Computed values

Formula & Case & Method & Remark & 200 °C forward rate constant, log10(k/s⁻¹) & 300 °C forward rate constant, log10(k/s⁻¹) & 400 °C forward rate constant, log10(k/s⁻¹) \\
\hline
reaction Ti(N(CH3)2)2Cl2* → Ti(N(CH3)2)Cl2* + N(CH3)2* on Al-terminated Al3Ti(110) precovered with 7.1 CH3 per nm² & surface cell area 1.4 nm² & harmonic transition-state theory on r2SCAN+rVV10//rev-vdW-DF2 & the same calculation in rev-vdW-DF2 missed its lab check on clean surfaces' barriers; an adsorbed state may be short-lived; the layer has a lower arrangement that the search missed; the layer rearranges into a higher form than its reference, and a lower one may exist; the search may have missed a lower arrangement of the layer; the layer is metastable; only an estimate, as no saddle converged; may be too fast, as any rise to the separated fragments isn't counted & -22.1 & -16.6 & -12.7 \\